Ga2GeO5 in P-1; derived from HSE06, and from the study of self-trapping (r2SCAN, with the carrier's self-interaction removed), with any spin-orbit correction; computed band gap, with any spin-orbit shift, less the depth of the self-trapped hole's level: 2.74 eV
MgScAlO4 in R3m; derived from HSE06, and from the study of self-trapping (r2SCAN, with the carrier's self-interaction removed), with any spin-orbit correction; computed band gap, with any spin-orbit shift, less the depth of the self-trapped hole's level: 3.93 eV
Na3InS3 in C2/c; derived from HSE06, and from the study of self-trapping (r2SCAN+rVV10, with the carrier's self-interaction removed), with any spin-orbit correction; computed band gap, with any spin-orbit shift, less the depth of the self-trapped hole's level: 2.20 eV
PbMg2F6 in P-31m; derived from HSE06, and from the study of self-trapping (r2SCAN+rVV10, with the carrier's self-interaction removed), with any spin-orbit correction; computed band gap, with any spin-orbit shift, less the depth of the self-trapped hole's level: 3.10 eV
Mg2WO5 in Cmcm; derived from HSE06, and from the study of self-trapping (r2SCAN, with the carrier's self-interaction removed), with any spin-orbit correction; computed band gap, with any spin-orbit shift, less the depth of the self-trapped hole's level: 1.43 eV
BaCa2O3 in P-3m1; derived from HSE06, and from the study of self-trapping (r2SCAN, with the carrier's self-interaction removed), with any spin-orbit correction; computed band gap, with any spin-orbit shift, less the depth of the self-trapped hole's level: 2.53 eV
strontianite (SrCO3); derived from HSE06, and from the study of self-trapping (r2SCAN+rVV10, with the carrier's self-interaction removed), with any spin-orbit correction; computed band gap, with any spin-orbit shift, less the depth of the self-trapped hole's level: 4.63 eV
defect chalcopyrite ZnGa2S4 in I-4; derived from HSE06, and from the study of self-trapping (r2SCAN, with the carrier's self-interaction removed), with any spin-orbit correction; computed band gap, with any spin-orbit shift, less the depth of the self-trapped hole's level: 2.80 eV